- orthorhombic Y3SiSe2 [#71]: DFT (r2SCAN) absorption of a small sphere in water (400 to 700 nm) 14 μm²/μm³, absorption of a small sphere in water (700 to 1350 nm) 14 μm²/μm³
- Cs2CuCl3F [Immm]: r2SCAN+rVV10 volume 27 Å³/atom
- tetragonal SnCuRh2 [#123]: DFT (r2SCAN) absorption of a small sphere in water (400 to 700 nm) 15 μm²/μm³, absorption of a small sphere in water (700 to 1350 nm) 5.0 μm²/μm³
- Cu2CdSiTeS3 [Cm]: r2SCAN shifted to the HSE06 gap calculated onset above band gap 0.21 eV, onset of direct absorption at 10 per μm 3.13 eV, direct absorption at 589 nm 2.3 per μm, efficiency of an ideal solar cell 0.5 μm thick by direct absorption 21.2 %
- KTlPbSe2 [C2/m]: r2SCAN+rVV10 electron effective mass 0.44 m_e
- monoclinic Bi3Ca6As [#14]: r2SCAN+rVV10 electron density of states mass 0.16 m_e, effective density of conduction states at 300 K 1.6e+18 per cm³, distance to the next conduction band 0.11 eV, hole mass 0.82 m_e, hole density of states mass 0.92 m_e, effective density of valence states at 300 K 2.2e+19 per cm³
- orthorhombic GeO (germanium monoxide) [#29]: r2SCAN+rVV10 elastic constant (C44) 15.2 GPa, elastic constant (C55) 42.1 GPa, elastic constant (C66) 7.4 GPa
- monoclinic AlBa2LiS4 [#11]: r2SCAN+rVV10 hole mass (along b) 0.37 m_e, hole mass (at 4° from the normal to the bc plane) 3.3 m_e, hole mass (at 4° from c) 8.9 m_e
- monoclinic HfCl4 (hafnium tetrachloride) [#15]: r2SCAN+rVV10 shifted to the HSE06 gap onset of direct absorption at 1 per μm 5.35 eV, calculated onset above band gap 0.29 eV, onset of direct absorption at 10 per μm 5.53 eV, direct absorption at 589 nm 0.00 per μm, efficiency of an ideal solar cell 0.5 μm thick by direct absorption 0.0 %
- cubic SnGaZr6 [#200]: DFT (r2SCAN) mean Bader charge (Zr) 0.55 e, mean Bader charge (Ga) -1.59 e, mean Bader charge (Sn) -1.71 e
- orthorhombic AuLa3Ge2 [#62]: DFT (r2SCAN) nearest neighbours (Au–Ge) 2.70 Å, nearest neighbours (La–Au) 3.11 Å
- orthorhombic KVO9S2 [#19]: r2SCAN shifted to the HSE06 gap refractive index at 589 nm (along a) 1.93, refractive index at 589 nm (along b) 1.79, refractive index at 589 nm (along c) 1.84